MgRh₄Sr (No. 216) | DFT-r2SCAN | field gradient Vzz (Sr): 0.00 ×10²¹ V/m² | field gradient Vzz (Mg): 0.00 ×10²¹ V/m² | field gradient Vzz (Rh): 0.74 ×10²¹ V/m² | field gradient's asymmetry (Rh): 0.00